Q: What does HSE06 give for ordered In1.5Ga0.5NAs in Cmm2, #35?
A: The average DOS within approximately ±0.4 eV of the Fermi level is 0.097 states/eV per atom.

Q: What does HSE06 give for a (100)-oriented surface of RuCo2Ni3Al6 in P2/m, #10 (18.1 Å thick)?
A: The net magnetization is 0.2 μB/atom.

Task: estimate the PET-OMAD-S (machine-learned potential) result for a (10-10)-oriented surface of ordered YPt2In0.5Ga0.5 in P-3m1, #164 (7.7 Å thick).
Answer: surface formation energy 1.7 J m⁻²

In the lab, HoB12 (phase not stated) shows a work function of 4.43 eV (compact sample, effective value at 1900 K, thermionic emission).
Task: estimate the PBEsol+U result for a (001)-oriented surface of HoB12 in Fm-3m, #225 (3.7 Å thick) (remark: doubtful: the cell isn't fully relaxed).
Answer: work function Φ 5.9 eV